Relaxed structures from a DFT study of one impact of a neutral 50 eV Ne atom on fluorinated monoclinic HfO2(-111), with 18.3 F per nm²; incident along the normal, aimed at a point 0.1 Å from the highest Hf atom, on a line that passes 0.54 Å from F 1.8 Å above the top and 0.10 Å from Hf at the top

They can include metastable forms, forms that only their symmetry keeps from distorting, and reference structures, such as a clean host or a free molecule. Many lattices were held, and may come from another functional. Learned potentials proposed many of the starting structures, and made any amorphous part.

A slab after an impact (47 F, 36 Hf and 48 O atoms, net moment 1 μB), relaxed in r2SCAN with the first 45 atoms held:
131
Lattice="11.8704 0 0 -4.9449 11.0328 0 0 0 24.8" pbc="T T F"
F 9.338 1.95 2.002
F 3.736 5.632 2
F -1.868 9.308 2
F 6.496 1.331 2.55
F 0.893 5.012 2.549
F 7.156 8.689 2.55
F 2.478 2.905 2.79
F 8.741 6.584 2.793
F 3.136 10.257 2.793
F -0.059 2.375 2.91
F 6.208 6.051 2.912
F 0.603 9.726 2.913
F 7.902 3.656 3.112
F 2.297 7.333 3.113
F -3.308 11.009 3.113
F 10.588 0.273 3.436
F 4.982 3.952 3.436
F -0.624 7.63 3.437
O 4.238 0.622 3.831
Hf 9.644 2.478 3.787
O -1.368 4.301 3.831
Hf 4.039 6.155 3.787
O 4.898 7.978 3.832
Hf -1.566 9.832 3.787
Hf 6.326 0.195 4.047
Hf 0.721 3.875 4.045
Hf 6.986 7.552 4.046
Hf 3.796 2.488 4.232
Hf -1.809 6.166 4.234
Hf 4.457 9.844 4.234
F 8.348 0.873 4.5
F 2.743 4.551 4.499
F -2.862 8.229 4.502
Hf 0.484 0.349 4.714
Hf 6.749 4.027 4.713
Hf 1.144 7.705 4.713
F 1.806 2.053 4.871
O 5.873 2.157 4.941
F 8.072 5.729 4.874
O 0.267 5.835 4.941
F 2.467 9.407 4.875
O 6.533 9.512 4.942
O -0.677 2.062 5.205
O 5.588 5.74 5.205
O -0.017 9.419 5.206
O 8.453 3.179 5.418
O 2.898 6.912 5.467
O -2.691 10.615 5.46
O 3.779 2.881 6.189
O -1.769 6.638 6.174
O 4.462 10.285 6.174
O 6.596 0.152 6.445
O 1.045 3.869 6.486
O 7.221 7.513 6.466
O 0.214 0.297 6.798
O 6.478 3.975 6.808
O 0.905 7.604 6.846
O -1.47 4.094 6.931
Hf 5.52 1.956 7.056
Hf -0.122 5.596 7.115
Hf 6.164 9.332 7.082
O 4.262 0.393 7.336
Hf -0.323 2.309 7.277
Hf 5.991 6.003 7.33
O 4.859 7.792 7.348
Hf 0.366 9.638 7.306
Hf 8.505 3.507 7.44
O 9.634 1.722 7.508
O 4.013 5.355 7.524
Hf 2.933 7.134 7.525
O -1.544 9.042 7.469
Hf -2.667 10.811 7.509
Hf 8.343 0.179 7.712
Hf -2.842 7.503 7.748
Hf 2.737 3.781 7.761
O 8.068 5.555 8.048
O 1.685 1.844 8.127
O -3.918 9.267 8.09
O 2.411 9.298 8.118
O 7.251 1.923 8.157
O 1.679 5.618 8.424
O 4.477 2.848 8.634
O 5.106 10.277 8.649
O -1.161 6.445 8.653
F -0.092 3.867 8.867
O 6.066 6.234 9.388
O 9.062 3.728 9.497
O 0.24 9.435 9.533
O 2.876 0.116 9.625
O -0.546 1.69 9.57
O 3.233 7.377 9.677
O 2.418 3.538 9.947
O 8.044 0.144 9.994
F 6.528 3.662 10.016
F -4.507 10.682 10.015
O -3.304 7.419 10.083
Hf 1.564 1.569 10.19
Hf 7.831 5.438 10.16
Hf 2.235 9.158 10.155
F 5.629 1.153 10.42
Hf -1.169 7.366 10.413
F 6.28 8.553 10.448
Hf 5.266 11.016 10.489
Hf 4.511 3.247 10.557
Hf -1.221 3.349 10.596
Hf 2.148 5.553 10.732
F 0.936 7.35 10.81
F 0.095 5.014 10.905
O 4.19 5.142 10.864
Hf 4.932 7.058 11.083
Hf -0.723 10.664 11.141
Hf 7.541 1.934 11.211
F -2.14 5.589 11.227
F 4.085 9.278 11.222
O 9.587 1.74 11.358
Hf -3.803 9.148 11.393
F 3.366 1.804 11.453
O -1.738 8.96 11.502
F 0.447 2.496 11.693
F 8.188 3.798 11.812
F 6.692 5.966 11.753
F 1.213 9.852 11.77
F 1.828 0.03 11.902
F 3.01 6.996 12.028
F 5.764 2.851 12.134
F 6.317 10.372 12.111
F 2.045 4.647 12.409
F 7.443 0.939 12.781
F 5.314 7.656 12.837
F 4.324 0.061 12.982
F 7.93 8.257 13.012
